Simulation summary

Calculations on the gas-phase RuCl4 + AlH3 ligand-exchange product complex before dissociation into RuHCl3 and AlH2Cl (2S+1 = 1) with ωB97X-D3(BJ) yield a total Hirshfeld charge of the reactant 1 fragment of -0.26 e.